DFT results

Formula & Symmetry & Case & Theory & Remark & Result & measured \\
\hline
GaAlAsSb & P3m1 & - & SCAN & - & calculated E_g 0.00 eV & - \\
YRu2NiGa4 & R-3m & on the lattice of YCo2NiGa4 & DFT-LDA & - & density of states within about 0.2 eV of the Fermi energy 0.478 states/eV per atom & - \\
SrCa2In4O9 & R32 & - & evGW0@r2SCAN & - & calculated E_g 3.21 eV & - \\
Sn9Si7 & P3m1 & at p = 2 GPa & DFT (r2SCAN) & - & volume 27.2 A^3/atom & - \\
Pd2TeSeO6 & Cm & - & PBE0 & - & calculated E_g 3.36 eV & - \\
Mn6CN2 & P-31m & at p = 5 GPa & DFT (r2SCAN) & doubtful & volume 9.8 A^3/atom & - \\
InS & - & sheet & DFT-LDA & - & electron affinity 4.63 eV & - \\
GeSe2 & I-42d & +0.8% (001) biaxial strain & hybrid DFT (HSE06) & - & volume 28.9 A^3/atom & - \\
TiPtIn & P-62m & - & AM05 & - & calculated E_g 0.00 eV & - \\
ScGaN2 & P3m1 & at 1.5 GPa & DFT (PBEsol) & - & hole effective mass m_h* harmonically averaged over directions 2.326 mₑ & - \\
Sc4NiAu2Ga & R-3m & - & DFT (PBEsol) & - & formation energy -0.69 eV atom⁻¹ & - \\
Mn2B & Fddd & - & DFT (r2SCAN) & - & a-axis lattice constant 4.101 Å; lattice parameter b 7.077 Å; unit-cell parameter c 14.17 Å; density 7.799 g/cc; mean nearest-neighbour distance 2.106 Å; minimum first-shell coordination distance d_min of B 2.045 Å & density = 7.19 g/cm³ (orthorhombic, FeCrB type, single crystal, X-ray diffraction) \\
BaAg2GeS3Se & P2_1 & - & DFT (r2SCAN) & - & calculated E_g 0.96 eV & - \\
Mg2Ti2Ir2InAl & P-4m2 & +0.5% (001) biaxial strain & DFT (r2SCAN) & - & hole effective mass m_h* harmonically averaged over directions 0.663 mₑ; median optical transition energy E_med 2.671 eV; elastic strain energy 0.307 meV atom⁻¹; avg. in-plane stress (+ = tension) 0.698 GPa & - \\
B3N & Cmmm & - & LAK & - & density of states within about 0.2 eV of the Fermi energy 0.119 states/eV per atom & - \\
CH7N7O4 & Pc & at p = 2 GPa & HSE06+D3(BJ) & - & calculated E_g 3.62 eV & - \\